{"compound": "(Zn, Ti) co-doped layered hexagonal AlN with 16.7% Zn and 16.7% Ti on the cation sites, layers held flat", "system": "clamped to the wurtzite phase's (0001) plane at +1% biaxial strain, one quasi-random Al32Zn8Ti8N48 cell", "method": "r2SCAN+rVV10", "Al effective coordination number": 3.7, "average bond distance of Al to its bonded neighbors [angstrom]": 1.855, "Zn effective coordination number": 3.7, "average bond distance of Zn to its bonded neighbors [angstrom]": 1.956, "Ti effective coordination number": 4.0, "average bond distance of Ti to its bonded neighbors [angstrom]": 1.913}